First-principles data

| Compound | Case | Functional | Remark | Nearest-neighbour distance from the molecule's C to surface H [Å] | Precursor Hf height relative to the top of the undisturbed layer (highest heavy atom) [Å] | Bader charge of the adsorbate [e] |
|---|---|---|---|---|---|---|
| amorphous HfO2 with 6.7 OH per 100 Å² of surface | (cyclopentadienyl)tris(dimethylamido)hafnium adsorbed on a full inhibitor layer of 1,2,4-triazole (bound by triazole + OH* → C2H2N3* + H2O; 4.2 per nm²), less one molecule per cell,, cell footprint 1.19 nm² | r²SCAN+rVV10 | one patch of a glass that a learned potential made | 2.23 | 1.8 | 0.03 |